First-principles data

## B19 VPt [Pmma], +3.6% uniaxial strain along [100]
r²SCAN results
maximum first-shell Pt–neighbour separation r_max: 2.838 Å
average strain perpendicular to the loading direction: -0.877 %

## PtSn4 [Ccce, No. 68]
r²SCAN results
maximum first-shell Pt–neighbour separation r_max: 2.814 Å

## C10H14O4Pt [P-1, No. 2], -1% biaxial strain in the (001) plane
r²SCAN+rVV10 results
maximum first-shell Pt–neighbour separation r_max: 1.985 Å
out-of-plane strain ε_⊥ for the (001) orientation: 0.632 %

## MoPt [Pmma, No. 51], +3% biaxial strain in the (001) plane
r²SCAN results
maximum first-shell Pt–neighbour separation r_max: 2.824 Å
out-of-plane strain ε_⊥ for the (001) orientation: -2.025 %

## ZrSnPtSe3Te3 [Cm], +1.6% biaxial strain in the (100) plane
r²SCAN+D3(BJ) results
maximum first-shell Pt–neighbour separation r_max: 2.683 Å
out-of-plane strain ε_⊥ for the (100) orientation: -2.029 %

## HgInPdPt [Pmmm, No. 47], at 12 GPa
r²SCAN results
maximum first-shell Pt–neighbour separation r_max: 2.969 Å
relative change in volume ΔV/V_0: -6.538 %

## alpha-NbPt3, -1% biaxial strain in the (100) plane
r²SCAN results
maximum first-shell Pt–neighbour separation r_max: 2.827 Å
out-of-plane strain ε_⊥ for the (100) orientation: 0.872 %

## CoNi4PtW6 [Amm2, No. 38], -3% biaxial strain in the (100) plane
r²SCAN results
maximum first-shell Pt–neighbour separation r_max: 2.732 Å
out-of-plane strain ε_⊥ for the (100) orientation: 1.927 %